{"compound": "hexagonal ruthenium", "space_group": "#194", "system": "Cl-F pair (both atoms off-center substitutionals on Ru sites), 96-site supercell, 2.56 Å apart, on lattice sites 2.65 Å apart, sharing no host neighbours, Cl beside 4 Ru, F beside 3 Ru", "method": "r2SCAN", "shortest F-Ru interatomic distance [Å]": 2.09, "off-centre shift of fluorine relative to its lattice site [Å]": 0.84}